Sc4GeSeS2 (P2/m)
functional: r2SCAN meta-GGA
11 component of the elastic stiffness tensor in Voigt notation: 170 GPa
12 component of the elastic stiffness tensor in Voigt notation: 48.4 GPa
13 component of the elastic stiffness tensor in Voigt notation: 57.4 GPa
22 component of the elastic stiffness tensor in Voigt notation: 167 GPa
23 component of the elastic stiffness tensor in Voigt notation: 59.3 GPa
33 component of the elastic stiffness tensor in Voigt notation: 155 GPa

PtRh8Y3 (R-3m)
functional: r2SCAN meta-GGA
resistivity–mean free path product along the worst axis: 18.3 ×10⁻¹⁶ Ω m²